Relaxed structures from a DFT study of Sc on Hf's site in HfZrO4 (Pc)

They can include metastable forms and reference structures, such as a clean host or a free molecule. Learned potentials proposed many of the starting structures, and made any amorphous part.

A periodic cell (Hf23O96ScZr24, net moment 1 μB), relaxed in HSE06:
144
Lattice="-5.2731 -10.1022 5.0861 -5.25 5.0511 -10.1482 5.2808 -5.0511 -10.1641" pbc="T T T"
Zr -0.134 -1.209 -17.737
O -1.337 -4.811 -16.499
O -1.402 0.183 -16.485
O -0.688 -2.172 -15.927
Sc -2.367 -6.106 -15.16
Hf 0.202 -3.88 -15.232
Hf -2.44 -1.178 -15.215
O -3.814 -0.168 -13.958
O -1.18 0.184 -13.956
O -3.826 -5.207 -13.942
O -1.166 -4.838 -13.934
O -4.553 -7.94 -13.411
O -1.9 -7.237 -13.387
O -4.542 -2.853 -13.426
O 0.733 -2.861 -13.419
O -1.918 -2.17 -13.408
Zr -2.77 -8.898 -12.676
Zr -5.384 -6.233 -12.694
Zr -0.156 -6.24 -12.683
Zr -2.776 -3.87 -12.683
Zr 2.489 -3.868 -12.69
Zr -0.142 -1.187 -12.686
Zr -2.775 1.186 -12.683
O -4.034 -10.287 -11.407
O -1.399 -9.924 -11.415
O -4.032 -5.235 -11.401
O 1.225 -5.234 -11.413
O -1.406 -4.868 -11.401
O 3.846 -4.883 -11.402
O -4.034 -0.181 -11.41
O -1.404 0.189 -11.406
O -3.342 -7.91 -10.863
O -5.972 -7.251 -10.877
O -0.705 -7.243 -10.861
O -3.343 -2.855 -10.871
O 1.95 -2.86 -10.877
O -5.977 -2.199 -10.888
O -0.701 -2.193 -10.873
O -3.355 2.205 -10.884
Hf 0.189 -8.929 -10.154
Hf -2.444 -11.28 -10.146
Hf -5.079 -8.931 -10.145
Hf 2.802 -6.253 -10.143
Hf -2.443 -6.228 -10.14
Hf -5.069 -3.867 -10.146
Hf 0.187 -3.88 -10.149
Hf -2.444 -1.178 -10.144
Hf -5.08 1.167 -10.138
O -3.818 -10.278 -8.879
O -1.191 -9.92 -8.888
O -3.823 -5.23 -8.875
O 1.444 -5.231 -8.883
O -6.456 -4.88 -8.887
O -1.185 -4.876 -8.877
O 4.064 -4.9 -8.871
O -3.817 -0.172 -8.882
O -6.459 0.157 -8.882
O -1.182 0.172 -8.879
O 0.716 -7.923 -8.357
O 0.716 -2.869 -8.351
O -7.183 -2.203 -8.366
O -1.908 -12.289 -8.343
O -4.557 -7.92 -8.338
O -7.19 -7.23 -8.342
O -1.927 -7.234 -8.335
O 3.344 -7.249 -8.34
O -4.554 -2.867 -8.343
O -1.922 -2.185 -8.342
O -4.554 2.177 -8.336
Zr -8.028 -3.907 -7.687
Zr -0.135 -11.273 -7.625
Zr -2.781 -8.923 -7.602
Zr 2.488 -8.943 -7.6
Zr -0.152 -6.25 -7.604
Zr -5.412 -6.246 -7.6
Zr -2.79 -3.866 -7.601
Zr 2.477 -3.871 -7.608
Zr -5.435 -1.192 -7.576
Zr -0.149 -1.192 -7.609
Zr -2.779 1.176 -7.604
O 1.22 -10.272 -6.362
O -4.044 -10.284 -6.331
O -1.411 -9.948 -6.34
O -9.317 -5.193 -6.331
O -4.066 -5.225 -6.331
O 1.213 -5.235 -6.337
O -1.421 -4.875 -6.332
O -6.72 -4.848 -6.329
O -4.024 -0.198 -6.329
O -1.402 0.185 -6.328
O -0.63 -12.319 -5.803
O -3.357 -7.909 -5.8
O 1.922 -7.907 -5.801
O -0.723 -7.259 -5.803
O -5.987 -7.238 -5.796
O -3.358 -2.854 -5.793
O 1.908 -2.86 -5.814
O -8.638 -2.793 -5.805
O -6.024 -2.214 -5.814
O -0.722 -2.199 -5.806
O -3.348 2.194 -5.803
Hf -2.447 -11.278 -5.062
Hf -5.087 -8.927 -5.066
Hf 0.197 -8.94 -5.073
Hf -7.724 -6.231 -5.059
Hf -2.457 -6.233 -5.069
Hf -5.101 -3.856 -5.064
Hf 0.172 -3.879 -5.073
Hf -2.452 -1.178 -5.065
Hf 0.118 -14.041 -5.031
O -3.818 -10.284 -3.812
O -1.196 -9.929 -3.813
O -9.096 -5.225 -3.803
O -3.832 -5.234 -3.806
O -6.464 -4.877 -3.803
O -1.199 -4.876 -3.809
O -3.826 -0.176 -3.802
O -1.189 0.174 -3.794
O -1.914 -12.3 -3.282
O -4.562 -7.926 -3.262
O -7.195 -7.239 -3.265
O -1.934 -7.232 -3.266
O -4.556 -2.867 -3.268
O 0.7 -2.868 -3.273
O -1.926 -2.185 -3.263
Zr -2.785 -8.919 -2.528
Zr -5.423 -6.236 -2.53
Zr -0.154 -6.235 -2.535
Zr -2.794 -3.875 -2.537
Zr -0.161 -1.195 -2.52
O -4.05 -10.288 -1.265
O -1.412 -9.927 -1.267
O -4.047 -5.241 -1.262
O -1.415 -4.864 -1.261
O -3.357 -7.922 -0.712
O -5.986 -7.246 -0.712
O -3.359 -2.868 -0.727
O -0.724 -2.192 -0.711
Hf -2.45 -11.296 -0.015
Hf -5.099 -8.932 0.006
Hf -2.456 -6.23 -0.004
O -3.836 -10.299 1.252
O -3.839 -5.241 1.263
O -4.549 -7.93 1.832

A periodic cell (Hf23O96ScZr24, charge +1, net moment 2 μB), relaxed in HSE06:
144
Lattice="-5.2731 -10.1022 5.0861 -5.25 5.0511 -10.1482 5.2808 -5.0511 -10.1641" pbc="T T T"
Zr -0.158 -1.231 -17.743
O -1.328 -4.788 -16.522
O -1.399 0.18 -16.481
O -0.687 -2.172 -15.924
Sc -2.38 -6.052 -15.262
Hf 0.209 -3.872 -15.227
Hf -2.44 -1.175 -15.211
O -3.817 -0.169 -13.956
O -1.18 0.187 -13.953
O -3.79 -5.233 -13.937
O -1.157 -4.867 -13.942
O -4.487 -7.938 -13.414
O -1.887 -7.285 -13.444
O -4.539 -2.86 -13.427
O 0.742 -2.857 -13.412
O -1.908 -2.174 -13.411
Zr -5.374 -6.232 -12.687
Zr -2.771 -3.862 -12.682
Zr 2.51 -3.847 -12.681
Zr -0.137 -1.179 -12.682
Zr -2.776 1.186 -12.683
Zr -2.835 -9.047 -12.642
Zr -0.082 -6.157 -12.644
O -4.037 -10.302 -11.404
O -1.407 -9.94 -11.398
O -4.026 -5.233 -11.4
O 1.244 -5.202 -11.394
O -1.399 -4.87 -11.41
O 3.855 -4.876 -11.398
O -4.039 -0.179 -11.409
O -1.403 0.193 -11.406
O -3.337 -7.912 -10.896
O -5.968 -7.253 -10.879
O -0.706 -7.23 -10.878
O -3.339 -2.852 -10.873
O 1.962 -2.845 -10.869
O -5.976 -2.193 -10.892
O -0.697 -2.185 -10.87
O -3.356 2.205 -10.884
Hf 0.18 -8.914 -10.155
Hf -2.433 -11.298 -10.12
Hf -5.083 -8.924 -10.132
Hf -2.441 -6.232 -10.136
Hf 2.81 -6.241 -10.141
Hf -5.066 -3.863 -10.147
Hf 0.193 -3.849 -10.121
Hf -2.444 -1.173 -10.143
Hf -5.08 1.169 -10.14
O -3.814 -10.274 -8.879
O -1.184 -9.916 -8.881
O -3.82 -5.224 -8.876
O 1.449 -5.222 -8.876
O -6.453 -4.876 -8.887
O -1.183 -4.869 -8.88
O 4.066 -4.887 -8.867
O -3.817 -0.176 -8.878
O -6.46 0.161 -8.894
O -1.182 0.181 -8.876
O 0.72 -7.911 -8.366
O -7.179 -2.193 -8.368
O -1.893 -12.281 -8.336
O -4.549 -7.914 -8.347
O -7.187 -7.23 -8.339
O -1.92 -7.235 -8.344
O 3.345 -7.241 -8.35
O -4.554 -2.864 -8.34
O 0.728 -2.854 -8.343
O -1.916 -2.182 -8.343
O -4.56 2.158 -8.325
Zr -8.023 -3.899 -7.689
Zr -0.12 -11.266 -7.626
Zr -2.774 -8.921 -7.597
Zr 2.482 -8.93 -7.618
Zr -5.407 -6.242 -7.605
Zr -0.149 -6.239 -7.604
Zr -2.788 -3.861 -7.601
Zr 2.485 -3.866 -7.598
Zr -5.426 -1.181 -7.592
Zr -0.151 -1.179 -7.603
Zr -2.778 1.179 -7.602
O 1.237 -10.26 -6.365
O -4.038 -10.279 -6.33
O -1.399 -9.944 -6.336
O -9.311 -5.188 -6.327
O -4.062 -5.225 -6.335
O 1.214 -5.231 -6.334
O -1.422 -4.872 -6.334
O -6.711 -4.848 -6.331
O -4.024 -0.199 -6.318
O -1.4 0.188 -6.326
O -0.614 -12.316 -5.806
O -3.356 -7.902 -5.803
O 1.924 -7.903 -5.807
O -0.724 -7.256 -5.803
O -5.985 -7.232 -5.789
O 1.91 -2.857 -5.806
O -8.639 -2.777 -5.818
O -3.376 -2.85 -5.784
O -6.057 -2.209 -5.816
O -0.73 -2.197 -5.802
O -3.341 2.191 -5.794
Hf -2.434 -11.268 -5.053
Hf -5.081 -8.923 -5.064
Hf 0.198 -8.925 -5.071
Hf -7.722 -6.24 -5.074
Hf -2.461 -6.224 -5.069
Hf -5.115 -3.857 -5.088
Hf 0.17 -3.876 -5.072
Hf -2.452 -1.175 -5.066
Hf 0.124 -14.037 -5.036
O -3.808 -10.275 -3.808
O -1.175 -9.928 -3.807
O -9.134 -5.28 -3.798
O -3.857 -5.207 -3.809
O -1.208 -4.871 -3.811
O -6.512 -4.839 -3.792
O -3.81 -0.161 -3.783
O -1.183 0.174 -3.79
O -1.885 -12.305 -3.282
O -4.561 -7.915 -3.262
O -7.2 -7.223 -3.26
O -1.936 -7.225 -3.269
O 0.691 -2.867 -3.269
O -4.666 -2.833 -3.278
O -1.958 -2.181 -3.254
Zr -2.777 -8.914 -2.523
Zr -5.426 -6.238 -2.526
Zr -0.157 -6.232 -2.538
Zr -2.803 -3.876 -2.531
Zr -0.16 -1.194 -2.517
O -4.045 -10.286 -1.262
O -1.404 -9.928 -1.268
O -4.059 -5.226 -1.264
O -1.428 -4.856 -1.273
O -3.354 -7.919 -0.714
O -5.979 -7.248 -0.711
O -3.373 -2.842 -0.747
O -0.724 -2.188 -0.707
Hf -2.448 -11.293 -0.011
Hf -5.092 -8.934 0.009
Hf -2.458 -6.229 -0.006
O -3.832 -10.296 1.256
O -3.838 -5.231 1.259
O -4.542 -7.923 1.828

A periodic cell (Hf23O96ScZr24, net moment 1 μB), relaxed in HSE06:
144
Lattice="-5.2731 -10.1022 5.0861 -5.25 5.0511 -10.1482 5.2808 -5.0511 -10.1641" pbc="T T T"
Zr -0.133 -1.206 -17.737
O -1.336 -4.808 -16.499
O -1.401 0.186 -16.485
O -0.687 -2.169 -15.927
Sc -2.365 -6.103 -15.16
Hf 0.203 -3.878 -15.232
Hf -2.439 -1.175 -15.215
O -3.813 -0.165 -13.958
O -1.179 0.187 -13.956
O -3.825 -5.204 -13.942
O -1.165 -4.836 -13.935
O -4.552 -7.937 -13.411
O -1.899 -7.234 -13.388
O -4.541 -2.851 -13.426
O 0.734 -2.858 -13.419
O -1.917 -2.167 -13.408
Zr -2.769 -8.895 -12.676
Zr -5.383 -6.23 -12.694
Zr -0.155 -6.237 -12.683
Zr -2.775 -3.867 -12.683
Zr 2.49 -3.864 -12.69
Zr -0.141 -1.184 -12.686
Zr -2.774 1.189 -12.683
O -4.033 -10.285 -11.407
O -1.398 -9.921 -11.415
O -4.032 -5.232 -11.401
O 1.226 -5.231 -11.413
O -1.405 -4.865 -11.401
O 3.847 -4.88 -11.402
O -4.033 -0.178 -11.41
O -1.403 0.191 -11.406
O -3.341 -7.907 -10.864
O -5.971 -7.248 -10.877
O -0.704 -7.24 -10.862
O -3.343 -2.852 -10.871
O 1.95 -2.857 -10.877
O -5.976 -2.196 -10.888
O -0.7 -2.19 -10.873
O -3.354 2.209 -10.884
Hf 0.19 -8.926 -10.154
Hf -2.443 -11.277 -10.146
Hf -5.078 -8.928 -10.145
Hf 2.803 -6.25 -10.143
Hf -2.442 -6.225 -10.14
Hf -5.068 -3.864 -10.146
Hf 0.188 -3.878 -10.149
Hf -2.443 -1.175 -10.144
Hf -5.079 1.17 -10.138
O -3.817 -10.275 -8.879
O -1.19 -9.917 -8.888
O -3.822 -5.227 -8.875
O 1.445 -5.228 -8.883
O -6.455 -4.877 -8.887
O -1.184 -4.873 -8.878
O 4.065 -4.898 -8.871
O -3.816 -0.169 -8.882
O -6.458 0.16 -8.882
O -1.181 0.175 -8.879
O 0.717 -7.92 -8.357
O 0.717 -2.866 -8.351
O -7.182 -2.201 -8.367
O -1.907 -12.286 -8.343
O -4.556 -7.917 -8.338
O -7.189 -7.227 -8.343
O -1.926 -7.231 -8.336
O 3.345 -7.246 -8.34
O -4.553 -2.865 -8.344
O -1.921 -2.182 -8.343
O -4.553 2.18 -8.336
Zr -8.027 -3.904 -7.687
Zr -0.134 -11.27 -7.626
Zr -2.78 -8.92 -7.602
Zr 2.49 -8.94 -7.6
Zr -5.411 -6.243 -7.6
Zr -0.151 -6.247 -7.604
Zr -2.788 -3.863 -7.601
Zr 2.478 -3.868 -7.608
Zr -5.434 -1.189 -7.576
Zr -0.148 -1.189 -7.609
Zr -2.778 1.18 -7.604
O 1.221 -10.269 -6.362
O -4.044 -10.281 -6.331
O -1.41 -9.945 -6.341
O -9.316 -5.19 -6.331
O -4.065 -5.222 -6.331
O 1.214 -5.232 -6.337
O -1.421 -4.872 -6.332
O -6.719 -4.846 -6.329
O -4.023 -0.195 -6.329
O -1.401 0.188 -6.328
O -0.629 -12.316 -5.804
O -3.356 -7.906 -5.8
O 1.923 -7.904 -5.801
O -0.722 -7.256 -5.803
O -5.986 -7.235 -5.796
O -3.357 -2.851 -5.793
O 1.909 -2.857 -5.814
O -8.637 -2.789 -5.805
O -6.024 -2.211 -5.814
O -0.721 -2.196 -5.806
O -3.347 2.197 -5.804
Hf -2.446 -11.275 -5.062
Hf -5.086 -8.924 -5.066
Hf 0.198 -8.937 -5.073
Hf -7.723 -6.228 -5.059
Hf -2.456 -6.23 -5.069
Hf -5.1 -3.853 -5.064
Hf 0.173 -3.876 -5.073
Hf -2.451 -1.175 -5.065
Hf 0.119 -14.038 -5.032
O -3.817 -10.281 -3.812
O -1.195 -9.926 -3.813
O -9.095 -5.222 -3.803
O -3.831 -5.231 -3.806
O -6.463 -4.874 -3.804
O -1.198 -4.874 -3.809
O -3.825 -0.173 -3.802
O -1.188 0.177 -3.794
O -1.913 -12.297 -3.282
O -4.561 -7.923 -3.262
O -7.194 -7.236 -3.265
O -1.933 -7.229 -3.267
O -4.555 -2.864 -3.268
O 0.701 -2.865 -3.273
O -1.925 -2.182 -3.263
Zr -2.784 -8.916 -2.528
Zr -5.422 -6.233 -2.53
Zr -0.153 -6.232 -2.535
Zr -2.793 -3.871 -2.537
Zr -0.16 -1.192 -2.52
O -4.049 -10.285 -1.265
O -1.411 -9.924 -1.268
O -4.046 -5.238 -1.262
O -1.414 -4.861 -1.261
O -3.356 -7.919 -0.712
O -5.985 -7.243 -0.712
O -3.358 -2.865 -0.727
O -0.723 -2.189 -0.711
Hf -2.449 -11.294 -0.015
Hf -5.097 -8.929 0.006
Hf -2.455 -6.227 -0.004
O -3.835 -10.296 1.252
O -3.838 -5.238 1.263
O -4.548 -7.927 1.832

A periodic cell (Hf23O96ScZr24, charge -1), relaxed in HSE06:
144
Lattice="-5.2731 -10.1022 5.0861 -5.25 5.0511 -10.1482 5.2808 -5.0511 -10.1641" pbc="T T T"
Zr -0.134 -1.182 -17.762
O -1.363 -4.843 -16.501
O -1.395 0.189 -16.489
O -0.695 -2.181 -15.945
Sc -2.425 -6.243 -15.199
Hf 0.176 -3.892 -15.235
Hf -2.432 -1.176 -15.22
O -3.839 -5.223 -13.958
O -3.808 -0.168 -13.958
O -1.176 0.181 -13.958
O -1.177 -4.857 -13.943
O -4.549 -7.924 -13.407
O -1.896 -7.242 -13.372
O -4.54 -2.858 -13.423
O 0.718 -2.867 -13.424
O -1.916 -2.177 -13.417
Zr -2.767 -8.906 -12.681
Zr -5.395 -6.222 -12.694
Zr -0.158 -6.235 -12.694
Zr -2.775 -3.89 -12.707
Zr 2.487 -3.866 -12.693
Zr -0.143 -1.192 -12.687
Zr -2.771 1.188 -12.68
O -4.037 -10.284 -11.404
O -1.4 -9.921 -11.412
O -4.029 -5.235 -11.407
O 1.231 -5.232 -11.418
O -1.403 -4.865 -11.405
O 3.864 -4.867 -11.422
O -4.037 -0.182 -11.411
O -1.409 0.18 -11.41
O -3.336 -7.912 -10.858
O -5.969 -7.24 -10.87
O -0.699 -7.237 -10.857
O -3.338 -2.858 -10.879
O 1.92 -2.855 -10.885
O -5.972 -2.195 -10.882
O -0.705 -2.191 -10.871
O -3.341 2.191 -10.873
Hf 0.189 -3.879 -10.152
Hf -2.446 -11.283 -10.146
Hf -5.076 -8.92 -10.143
Hf 0.196 -8.921 -10.146
Hf -2.438 -6.228 -10.144
Hf 2.825 -6.228 -10.15
Hf -5.069 -3.869 -10.141
Hf -2.448 -1.183 -10.146
Hf -5.078 1.174 -10.139
O -3.818 -10.278 -8.877
O -1.184 -9.923 -8.882
O -3.812 -5.227 -8.878
O 1.451 -5.221 -8.887
O -6.438 -4.879 -8.879
O -1.181 -4.874 -8.878
O 4.08 -4.874 -8.889
O -3.815 -0.17 -8.882
O -6.453 0.171 -8.885
O -1.185 0.177 -8.882
O 0.717 -7.912 -8.355
O -7.184 -2.188 -8.361
O -1.926 -12.285 -8.346
O -4.556 -7.919 -8.337
O -7.186 -7.234 -8.338
O -1.923 -7.23 -8.335
O 3.346 -7.235 -8.347
O -4.543 -2.863 -8.347
O 0.716 -2.865 -8.349
O -1.916 -2.181 -8.342
O -4.553 2.186 -8.342
Zr -0.141 -11.277 -7.6
Zr -2.783 -8.917 -7.604
Zr 2.494 -8.937 -7.591
Zr -5.414 -6.232 -7.601
Zr -0.143 -6.241 -7.605
Zr -2.781 -3.863 -7.603
Zr 2.49 -3.861 -7.613
Zr -8.053 -3.838 -7.565
Zr -5.433 -1.187 -7.578
Zr -0.145 -1.182 -7.609
Zr -2.783 1.185 -7.602
O 1.189 -10.237 -6.373
O -4.051 -10.281 -6.33
O -1.429 -9.921 -6.335
O -9.312 -5.25 -6.318
O -4.045 -5.229 -6.333
O 1.224 -5.225 -6.34
O -6.68 -4.883 -6.329
O -1.408 -4.865 -6.334
O -4.028 -0.19 -6.331
O -1.404 0.184 -6.336
O -0.725 -12.29 -5.797
O -3.353 -7.904 -5.795
O 1.918 -7.893 -5.801
O -5.986 -7.251 -5.796
O -0.717 -7.244 -5.802
O -8.635 -2.868 -5.806
O -3.336 -2.861 -5.793
O 1.92 -2.849 -5.803
O -5.976 -2.219 -5.827
O -0.711 -2.19 -5.802
O -3.353 2.193 -5.8
Hf 0.199 -13.962 -5.074
Hf -2.457 -11.278 -5.07
Hf -5.089 -8.925 -5.065
Hf 0.19 -8.936 -5.075
Hf -7.721 -6.228 -5.059
Hf -2.449 -6.226 -5.071
Hf -5.092 -3.861 -5.069
Hf 0.185 -3.869 -5.074
Hf -2.451 -1.173 -5.07
O -3.831 -10.279 -3.8
O -1.208 -9.916 -3.81
O -9.089 -5.227 -3.792
O -3.822 -5.231 -3.801
O -6.455 -4.878 -3.801
O -1.19 -4.872 -3.81
O -3.829 -0.176 -3.806
O -1.194 0.178 -3.808
O -1.927 -12.279 -3.267
O -4.562 -7.919 -3.265
O -7.192 -7.235 -3.259
O -1.929 -7.229 -3.268
O -4.553 -2.866 -3.27
O 0.706 -2.864 -3.27
O -1.925 -2.18 -3.269
Zr -2.787 -8.915 -2.53
Zr -5.42 -6.232 -2.524
Zr -0.152 -6.236 -2.535
Zr -2.79 -3.862 -2.532
Zr -0.154 -1.18 -2.529
O -4.044 -10.282 -1.252
O -1.412 -9.914 -1.262
O -4.05 -5.229 -1.258
O -1.416 -4.866 -1.263
O -3.359 -7.902 -0.73
O -5.991 -7.246 -0.718
O -3.352 -2.855 -0.724
O -0.724 -2.196 -0.722
Hf -2.451 -11.269 0.013
Hf -5.086 -8.922 0.016
Hf -2.456 -6.224 0.002
O -3.829 -10.268 1.282
O -3.828 -5.227 1.266
O -4.575 -7.91 1.806
